Calculated properties

ScTi2VO6 in P1
functional: r2SCAN+U
Ti–O nearest-neighbor distance: 1.89 Å
Sc–O nearest-neighbor distance: 2.02 Å
V–O nearest-neighbor distance: 2.09 Å

Cs₂BaCdBr₆ in P2₁/c
functional: r2SCAN+rVV10
average Cs Bader charge: 0.86 e
average Ba Bader charge: 1.54 e
average Cd Bader charge: 1.12 e
average Br Bader charge: -0.73 e